Calculated properties

rev-vdW-DF2 run on HCOOH(ads) → COOH(ads) + H(ads) on Ru(0001) at a CH2CHCHCH2 precoverage of 2.0 nm⁻², supercell area of 1.02 nm² (remark: not checked against measurements) finished: reaction energy at infinite separation of the adsorbed species = -0.86 eV
rev-vdW-DF2 run on reaction Al(dmap)(CH3)* → Al(dmap)* + CH3* on Al/Ni-terminated NiAl(110) precovered with 3.2 Al(CH3) per nm², 0.94 nm² cell, dmap: 1-dimethylamino-2-propoxide (remark: this method puts whole depositions too far uphill) finished: reaction energy at infinite separation of the adsorbed species = 0.61 eV
r2SCAN+rVV10//rev-vdW-DF2 run on SiHCl* → SiH* + Cl* on Co/Si-terminated CoSi2(110) (remark: not checked against measurements) finished: reaction energy at infinite separation of the adsorbed species = -0.63 eV
rev-vdW-DF2 run on Hf(NH2)F4* → Hf(NH)F4* + H* on Hf/N-terminated HfN(100) (remark: this method puts whole depositions too far uphill) finished: reaction energy at infinite separation of the adsorbed species = -0.28 eV
RPBE//rev-vdW-DF2 run on surface reaction cyclo[C(CH3)(SiCl)CHCHCHCH]* → (MeCp)* + SiCl* over Si-terminated HfSi(210), axis setting b < c < a (remark: not checked against measurements) finished: reaction energy at infinite separation of the adsorbed species = -0.31 eV
r2SCAN+rVV10//rev-vdW-DF2 run on MoH2* + H* → MoH* + H2* step on the (110) facet of tetragonal-phase MoSi2 with Mo/Si termination (remark: this method puts whole depositions too far uphill) finished: reaction energy at infinite separation of the adsorbed species = 0.68 eV
RPBE//rev-vdW-DF2 run on H transfer from adsorbed HCOOH to the surface, leaving adsorbed COOH, on Rh(211) already bearing 1.7 MeCp ligands per square nanometer, supercell area of 1.78 nm² (remark: not checked against measurements; the layer has a lower arrangement that the search missed) finished: reaction energy at infinite separation of the adsorbed species = -0.89 eV
r2SCAN+rVV10//rev-vdW-DF2 run on breakup of surface-bound CH3NH into an adsorbed CH3N fragment and one hydrogen adatom on the scandium/silicon-terminated (010) face of ScSi (c the shortest axis, b the longest) (remark: not checked against measurements) finished: reaction energy at infinite separation of the adsorbed species = 0.50 eV
RPBE//rev-vdW-DF2 run on AlH3Cl* → AlH3* + Cl* on Al/Cu-terminated η2-CuAl(001) (axes b < c < a) (remark: this method puts whole depositions too far uphill) finished: reaction energy at infinite separation of the adsorbed species = 0.20 eV
rev-vdW-DF2 run on elementary step Si2H6(ads) → SiH3SiH2(ads) + H(ads) on CsCl-structured RuSi(110) terminated by both Ru and Si, at PF3 precoverage of 3.1 nm⁻², supercell area of 0.97 nm² (remark: not checked against measurements; an adsorbate has partly split; it may split as it lands) finished: reaction energy at infinite separation of the adsorbed species = -0.14 eV
RPBE//r2SCAN+rVV10 run on rutile TiO2(110) slab chlorinated to 2.6 terminal Cl and 2.6 bridging Cl per square nanometer, etch step *TiCl + *O + HF(g) + H2O(g) → *TiCl-F + *O-H + H2O(g) (HF splitting its H-F bond over TiCl and O, with H2O as the proton's relay), 1.15 nm² supercell (remark: not checked against measurements; includes the strain of a crowded layer; other bonds change too; sensitive to the slab's thickness) finished: energy change of reaction, separated reactants to products after desorption = -0.48 eV
optB88-vdW//rev-vdW-DF2 run on the reaction Mo(CH3C(O)CHC(CH2)O)(acac)* → Mo(acac)* + CH3C(O)CHC(CH2)O* on Mo(111), acac: acetylacetonate (remark: this method puts whole depositions too far uphill) finished: reaction energy at infinite separation of the adsorbed species = -0.30 eV
rev-vdW-DF2//r2SCAN+rVV10 run on H-covered Ge(110), reaction H* + H* → H2(g) (recombinative desorption) at two top atoms that face each other across a trough (Ge-H and Ge-H), 1.36 nm² cell (remark: not checked against measurements) finished: reaction energy to the separated products = 1.40 eV, reaction energy with products still adsorbed = 1.37 eV, E_des (product) = 0.03 eV
RPBE//rev-vdW-DF2 run on the reaction Ti(cyclo[CCHCHCHCH])(CH3)2(Cp)* → Ti(CH3)2(Cp)* + cyclo[CCHCHCHCH]* on Si-terminated TiSi(210) (axes b < c < a) (remark: this method puts whole depositions too far uphill; an adsorbate's ring lies on the surface, and has nearly left its metal) finished: reaction energy at infinite separation of the adsorbed species = -0.52 eV
rev-vdW-DF2//r2SCAN+rVV10 run on α-cristobalite SiO2(101) at a hydroxyl coverage of 4.9 nm⁻² (one OH per silanol Si), reaction Zn-O-H* + TiCl4 → Zn-O-TiCl3* + HCl (next cycle's ligand exchange; following O-H* + ZnMe2 → O-ZnMe* + CH4 and then O-ZnMe* + H2O → O-Zn(OH)* + CH4; the grafted Zn is bonded to one O and one OH of the surface), cell area 1.63 nm² (remark: not checked against measurements; other bonds change too) finished: final-state energy with the by-product desorbed, referenced to the isolated reactants = -0.31 eV, reaction energy from isolated reactants to adsorbed products (before desorption) = -0.60 eV, energy cost of releasing the product molecule from the surface into the gas phase = 0.29 eV
r2SCAN+rVV10//rev-vdW-DF2 run on splitting of SiClCH3* into CH3* and SiCl* on the Mo5Si3(110) surface with silicon as the outermost layer (remark: not checked against measurements) finished: reaction energy at infinite separation of the adsorbed species = 0.29 eV
RPBE//rev-vdW-DF2 run on reaction TiCpNCl3* → TiCpCl3* + N* on N/Ti-terminated TiN(100) (remark: this method puts whole depositions too far uphill; an adsorbed state has a lower form, perhaps behind a barrier) finished: reaction energy at infinite separation of the adsorbed species = 2.14 eV
RPBE//r2SCAN+rVV10 run on amorphous Si3N4 with 4.3 NH2 and 4.3 NH per nm², reaction NH2* + H2S → SH* + NH3 (surface group's replacement), cell area 1.16 nm² (remark: not checked against measurements; its edge-sharing tetrahedra may be unusually reactive; one patch of a glass that a learned potential made; the by-product is still bonded) finished: reaction energy from isolated reactants to adsorbed products (before desorption) = 0.83 eV
r2SCAN on r2SCAN+rVV10 geometries run on amorphous Si52N56H16 (a model of Si-rich SiN:H at 13 at.% H concentration), reaction Si-H + H2 → Si-H + H2 of one molecule with one Si-H bond, typical bond, 1.46 Å, Si bonded to 1 H, 2 N, 1 Si, leaving H bonded to 1 Si (remark: the same calculation in r2SCAN+rVV10 missed its lab check on reaction energies; the glass is a bond-switching model; an exchange, so it measures only a rearrangement of the glass) finished: E_products − E_reactants (free molecule and empty glass as reactants, byproduct removed to the gas phase) = 0.00 eV
RPBE//rev-vdW-DF2 run on elementary step Al(C2H5)I* → Al(C2H5)* + I* on the Al/Cu-terminated θ-CuAl2(101) surface (remark: this method puts whole depositions too far uphill) finished: reaction energy at infinite separation of the adsorbed species = -0.20 eV
optB88-vdW//rev-vdW-DF2 run on SiH(CH3)3(a) → Si(CH3)3(a) + H(a) on the Pt(111) facet (remark: not checked against measurements) finished: reaction energy at infinite separation of the adsorbed species = -1.44 eV
rev-vdW-DF2 on r2SCAN+rVV10 geometries run on amorphous ZrSiO4 network, reaction Si-O + NH3 → Si-NH2 + H-O of one molecule with one Si-O bond, at one 1.64 Å bond of the attacked SiO4 unit, selected for low transition-state energy, the leaving O bound to 1 Si and 2 Zr at 100° and 137° from the bond (remark: the same calculation in r2SCAN+rVV10 missed its lab check on reaction energies; a learned potential made the glass; other bonds change too; the search is unsure in glasses with a metal) finished: reaction energy relative to the gas-phase molecule and the pristine glass (negative = exothermic) = -0.15 eV
r2SCAN+rVV10//rev-vdW-DF2 run on reaction CH3CH(CH3)CH3* → CH3CH(CH2)CH3* + H* on Al-terminated γ-TiAl(110) precovered with 4.4 Al(CH3) per nm², supercell area of 1.37 nm² (remark: not checked against measurements; the slab's lower magnetic state isn't used) finished: reaction energy at infinite separation of the adsorbed species = 0.95 eV
rev-vdW-DF2//r2SCAN+rVV10 run on otherwise clean GaAs(001) with the α variant of the centred 4×4 reconstruction, reaction Cl* + H* → HCl(g) (recombinative desorption) at the two atoms of one dimer (Ga-Cl and As-H), central dimer of the block, 1.28 nm² surface cell (remark: not checked against measurements) finished: reaction energy to the separated products = 0.90 eV, reaction energy with products still adsorbed = 0.67 eV, E_des (product) = 0.22 eV
RPBE//rev-vdW-DF2 run on breakdown of CCHCHCC already adsorbed on copper (111) into CHCC* and CHC* (remark: not checked against measurements) finished: reaction energy at infinite separation of the adsorbed species = 1.70 eV
rev-vdW-DF2 run on SiH2I2(ads) → SiHI2(ads) + H(ads) on Si-terminated NiSi2(111), PF3-precovered at 1.7 nm⁻², supercell area of 1.15 nm² (remark: not checked against measurements; an adsorbed state may be short-lived) finished: reaction energy at infinite separation of the adsorbed species = -1.03 eV
RPBE//rev-vdW-DF2 run on the reaction Ru(Me-amd)(CO)* → Ru(Me-amd)* + CO* on Al/Ru-terminated RuAl(110), Me-amd: N,N'-dimethylacetamidinate (remark: this method puts whole depositions too far uphill) finished: reaction energy at infinite separation of the adsorbed species = -0.90 eV
r2SCAN+rVV10 run on amorphous Si2N2O network, reaction Si-O + H2S → Si-SH + H-O of one molecule with one Si-O bond, minimum over the sampled bonds of this type (remark: this method missed its lab check on reaction energies; a learned potential made the glass; the attacked bond doesn't fully break) finished: reaction energy relative to the gas-phase molecule and the pristine glass (negative = exothermic) = -0.05 eV
rev-vdW-DF2 on r2SCAN+rVV10 geometries run on amorphous Y2O3, reaction Y-O + HCl → Y-Cl + H-O of one molecule with one Y-O bond, at one 2.23 Å bond picked as typical, with the attacked Y bonded to 6 O, and the leaving O to 4 Y at angles of 104°, 110° and 115° to the bond (remark: the same calculation in r2SCAN+rVV10 missed its lab check on reaction energies; a learned potential made the glass; other bonds change too; the search is unsure in glasses with a metal; the molecule falls apart with no barrier; the attacked bond doesn't fully break; counted from a lower form of the glass) finished: reaction energy relative to the gas-phase molecule and the pristine glass (negative = exothermic) = -0.38 eV
rev-vdW-DF2//r2SCAN+rVV10 run on (110)-oriented MgF2 surface, ligand transfer F* + Ga(CH3)3 → CH3* + GaF(CH3)2, which hands CH3 to a top Mg atom (originally bonded to 5 F), 1.58 nm² supercell (remark: not checked against measurements; the ligand ends on another atom) finished: energy change of reaction, separated reactants to products after desorption = 1.60 eV
r2SCAN+rVV10 run on amorphous Al2SiO5, reaction Si-O + HCl → Si-Cl + H-O of one molecule with one Si-O bond, at one 1.61 Å bond picked as typical, with the attacked Si bonded to 4 O, and the leaving O to 2 Si at an angle of 144° to the bond (remark: this method missed its lab check on reaction energies; a learned potential made the glass; other bonds change too; the search is unsure in glasses with a metal; includes a lasting rearrangement of the glass) finished: reaction energy relative to the gas-phase molecule and the pristine glass (negative = exothermic) = 1.97 eV
r2SCAN+rVV10 run on H/AlN(0001), with the reaction site excluded from the H coverage, reaction C2H5* → H* + C2H4(g) (β-hydride elimination; the group's β H atom goes to a surface Al atom that is two bonds from its site) at two neighbouring top atoms (Al-C2H5 and Al-H), three-quarters of the surface atoms H-terminated, A = 1.00 nm² per cell (remark: not checked against measurements) finished: reaction energy to the separated products = 2.12 eV, reaction energy with products still adsorbed = 1.00 eV, E_des (product) = 1.13 eV